DFT results

1. FeSeO₄ (Cmcm, orthorhombic): a study of an altermagnet's splitting in HSE06 (with r2SCAN+U's k-mesh correction) HSE06 mean altermagnetic band splitting 0.007 eV
2. NaMn2SbTe (P4mm): a study of an altermagnet's splitting in HSE06 (with r2SCAN's k-mesh correction) HSE06 mean altermagnetic band splitting 0.208 eV
3. KTcF4 (P21/c): a study of an altermagnet's splitting in HSE06 (with r2SCAN+rVV10's k-mesh correction) HSE06 mean altermagnetic band splitting 0.029 eV
4. ordered MnI₁.₅Cl₀.₅ (C2, monoclinic): a study of an altermagnet's splitting in HSE06 (with r2SCAN+U's k-mesh correction) (remark: from a coarse k-mesh) HSE06 mean altermagnetic band splitting 0.066 eV
5. Mn₂CrBrCl₅ (P1, triclinic): a test of r2SCAN+U+rVV10's magnetic order (no splitting calculated) HSE06 mean altermagnetic band splitting 0.000 eV
6. Ca₂NiTeO₆ (P2₁/c, monoclinic): a test of r2SCAN+U's magnetic order (no splitting calculated) HSE06 mean altermagnetic band splitting 0.000 eV
7. Li₃CuMn₂Te₄ (P4̄2m, tetragonal): a test of r2SCAN's magnetic order (no splitting calculated) HSE06 mean altermagnetic band splitting 0.000 eV
8. NiAs-type CrSe: a test of r2SCAN's magnetic order (no splitting calculated) HSE06 mean altermagnetic band splitting 0.000 eV
9. BaCuCoO₃ (C2/c, monoclinic): a test of r2SCAN's magnetic order (no splitting calculated) HSE06 mean altermagnetic band splitting 0.000 eV
10. CoMnF4 (I41md): a study of an altermagnet's splitting in HSE06 (with r2SCAN+U's k-mesh correction) (remark: from a coarse k-mesh) HSE06 mean altermagnetic band splitting 0.037 eV
11. CsV₂F₆ (Imma, orthorhombic): a test of r2SCAN+U's magnetic order (no splitting calculated) HSE06 mean altermagnetic band splitting 0.000 eV
12. monoclinic double perovskite Sr₂CoWO₆: a test of r2SCAN+U's magnetic order (no splitting calculated) HSE06 mean altermagnetic band splitting 0.000 eV